PBE+D3 gives a Si_Sb center (3-fold site) in a sheet of ordered BiSbSe0.5TeS1.5 (with 12.5% silicon) a work function φ of 4.73 eV.
r2SCAN gives a film with its surfaces parallel to the (100) planes of TaAsP (film thickness ~12 Å, plane indexed on the ordered lattice) a work function φ of 4.72 eV.
PBEsol gives a (111) film of Nb3Sn (about 7 Å thick) a work function φ of 4.65 eV.
LDA gives a two-dimensional structure of 3R graphite (carbon) (1L) (remark: doubtful) a work function φ of 4.48 eV. In experiments on C (graphene), the work function is 4.5 eV (monolayer, undoped).